TiGe2O6 in C2, no. 5, (001) surface plane, d_slab = 11.6 Å / MACE-MPA-0+D3(BJ) (machine-learned potential) / E_surf: 0.89 J/m^2
Cu3Sn in P63/mmc, (0001) surface, 6.5 Å film / r2SCAN+D3(BJ) (remark: doubtful: it includes the strain energy of another functional's geometry) / E_surf: 1.51 J/m^2
SnO2 in P3_221, no. 154, (0001) surface plane, d_slab = 10.6 Å / DFT-PBE / E_surf: 0.46 J/m^2
TiNiCuZn in P4mm, no. 99, (110) surface plane, d_slab = 4.3 Å / PET-OMat-S (machine-learned potential) / E_surf: 1.35 J/m^2
CaMg2Sb2 in P-3m1, no. 164, (0001) surface plane, d_slab = 22.4 Å / DFT (r2SCAN) (remark: doubtful: it includes the strain energy of another functional's geometry) / E_surf: 0.58 J/m^2
YScN2 in P4/mmm, no. 123, (110) surface plane, d_slab = 11.7 Å / SevenNet-0+D3(BJ) (machine-learned potential) / E_surf: 1.39 J/m^2
Pb2SeTe in R-3m, (11-20) surface, 9.0 Å film / DFT (r2SCAN) (remark: doubtful: it includes the strain energy of another functional's geometry) / E_surf: 0.30 J/m^2
marcasite FeTe2, (110) surface plane, d_slab = 11.9 Å / MACE-MPA-0 (machine-learned potential) / E_surf: 0.50 J/m^2
AlCu in Pmmn, (001) surface, 10.3 Å film / PBE+D3(BJ) (remark: doubtful: it includes the strain energy of another functional's geometry) / E_surf: 1.88 J/m^2
cubic AlSb, (110) surface plane, d_slab = 8.7 Å / PET-OMAD-S (machine-learned potential) / E_surf: 0.60 J/m^2
FePtNi2 in Pmmm, no. 47, (110) surface plane, d_slab = 4.2 Å / PET-OMat-S (machine-learned potential) / E_surf: 1.78 J/m^2
L21 NbNi2Al, (110) surface plane, d_slab = 8.4 Å / DFT (LDA) (remark: doubtful: it includes the strain energy of another functional's geometry) / E_surf: 2.47 J/m^2
MgGeO3 in C2/m, (001) surface, 5.9 Å film / MACE-MPA-0 (machine-learned potential) / E_surf: 0.97 J/m^2
TiTa2N3 in I4/mmm, no. 139, (001) surface plane, d_slab = 13.0 Å / DFT-PBEsol / E_surf: 1.25 J/m^2
HfTi2Si3C6 in Cm, no. 8, (010) surface plane, d_slab = 14.5 Å / DFT-PBE / E_surf: 1.69 J/m^2
purple plague (AuAl2) in Fm-3m, no. 225, (111) surface plane, d_slab = 10.4 Å / WC (remark: doubtful: it includes the strain energy of another functional's geometry) / E_surf: 1.22 J/m^2
orthorhombic PtSi in Pnma, (001) surface, 11.9 Å film / PET-OMAD-S (machine-learned potential) / E_surf: 1.68 J/m^2
B2 ScRu in Pm-3m, no. 221, (110) surface plane, d_slab = 9.1 Å / SevenNet-l3i5 (machine-learned potential) / E_surf: 1.49 J/m^2
Ca2NH in P-3m1, no. 164, (11-20) surface plane, d_slab = 10.4 Å / PET-OMAD-S (machine-learned potential) / E_surf: 0.96 J/m^2
HfSnO4 in P-421m, (100) surface, 9.7 Å film / DFT (r2SCAN) (remark: doubtful: it includes the strain energy of another functional's geometry) / E_surf: 1.52 J/m^2
RhCo in P-6m2, (11-20) surface, 6.5 Å film / DFT-PBEsol / E_surf: 2.75 J/m^2
SiC in P6_3/mmc, no. 194, (10-10) surface plane, d_slab = 7.4 Å / DFT (LDA) (remark: doubtful: it includes the strain energy of another functional's geometry) / E_surf: 3.39 J/m^2 [experiment: SiC (phase not stated): mean surface energy 2.8 J/m² (ceramic)]
PtNiAl2 in I4/mmm, no. 139, (100) surface plane, d_slab = 8.3 Å / DFT-PBEsol / E_surf: 1.50 J/m^2
GaInAlN3 in C2/m, no. 12, (100) surface plane, d_slab = 15.0 Å / PET-OMAD-S (machine-learned potential) / E_surf: 2.06 J/m^2